quartz (silicon(IV) oxide) (space group P3₂21), P–C defect pair (PSi–CSi), C1-symmetric defect with net charge +1 | RPBE at r2SCAN's lattice | mean distance from C to 3 O neighbours (for the defect's C) 1.294 Å | bond length P-O (the shortest at the defect) 1.478 Å
sapphire (aluminum(III) oxide), Ge–C defect pair (GeAl–CAl), C3-symmetric defect with net charge +2 | HSE06 at r2SCAN's lattice | mean distance from C to 3 O neighbours (for the defect's C) 1.292 Å